First-principles data

According to DFT (r2SCAN), LaNb₄O₆ [P4/mmm] has an interband contribution to ε2 at 0.5 eV of 9.2, an interband contribution to ε2 at 0.75 eV of 24, an interband contribution to ε2 at 1 eV of 21, an interband contribution to ε2 at 1.25 eV of 17, an interband contribution to ε2 at 1.5 eV of 12 and an interband contribution to ε2 at 2 eV of 16.